First-principles data

Compound, Case, Functional, Mean length of its Mo-Mo bonds to the surface before the kick [Å], pre-kick mean Br-Mo bond length to the surface [Å], Mean molybdenum-bromine bond length within the group before the kick [Å], net Bader (AIM) charge on the group in the pre-recoil state [e], Bader effective charge of the struck molybdenum atom before momentum transfer [e], Average net atomic charge (Bader) per Mo atom bonded to it before the recoil is applied [e]
"initially bare Mo(110), then modified (added Br: 7.2 per nm²)", "recoil ejection of MoBr2 from the surface, kick along the outward normal to the group MoBr2 as a whole with ligands that it shared with its neighbours, which has 10 Mo-Mo and 4 Br-Mo bonds to the surface and whose Mo lies 2.08 Å below the highest atom, 0.84 nm² cell at 0 K", r²SCAN, 2.89, 2.71, 2.73, -0.75, 0.24, 0.13